Calculated properties

Task: estimate the r2SCAN+rVV10 result for CsRbTe3 [Cmc21].
Answer: energy of formation -0.89 eV/atom

Task: estimate the r2SCAN result for NiCa₃LiO₆ [R-3c, no. 167].
Answer: energy of formation -2.32 eV/atom

Q: What does r2SCAN give for Sc₅O₂ [C2/c, no. 15]?
A: The energy of formation is -1.79 eV/atom.

Task: estimate the r2SCAN+rVV10 result for LiSbO3 [R-3].
Answer: energy of formation -1.87 eV/atom

Q: What does PBEsol give for Ir13Al12Si16 [Pm-3m]?
A: The energy of formation is -0.68 eV/atom.

Task: estimate the r2SCAN result for Pd₄LaBaGeSi₃ [P4/nmm, no. 129].
Answer: energy of formation -0.82 eV/atom

Q: What does HSE06 give for CdMgS₂ [R32, no. 155]?
A: The energy of formation is -1.09 eV/atom.

Task: estimate the r2SCAN result for Re₂AuPdN₄ [Pmma, no. 51].
Answer: energy of formation -0.11 eV/atom

Q: What does PBEsol give for Zr₇N₈ [Fm-3m, no. 225]?
A: The energy of formation is -1.81 eV/atom.

Task: estimate the r2SCAN result for Na₂SrMgP₂O₈ [C2/c, no. 15].
Answer: energy of formation -2.81 eV/atom

Task: estimate the r2SCAN result for GaAl3Sb4 [I-42m].
Answer: energy of formation -0.26 eV/atom

Q: What does r2SCAN give for Ti₃N [P6₃/mmc, no. 194]?
A: The energy of formation is -1.02 eV/atom.